First-principles data

r2SCAN+rVV10 run on Q³ α-cristobalite SiO2(101) surface (4.9 SiOH nm⁻²), band of the Si-O stretch of OH bonded to Si (mixed with the motion of the slab's own bonds; the higher in wavenumber of 2 such; one mode per cell) at the reacting site before the step Al-O-H* + HfCl4 → Al-O-HfCl3* + HCl (earlier: AlMe3 monomer binds at O-H and loses Me as CH4, then H2O replaces the grafted group's Me with OH, releasing CH4 (twice)), 1.6 nm² cell (remark: not checked against measurements) finished: IR band intensity per simulation cell (electric field along the surface normal) = 23 km/mol